SrYSi2 (space group Amm2) | PET-OMAD-S (machine-learned potential) | formation energy referenced to the Cmcm phases of YSi and SrSi 91.95 meV per atom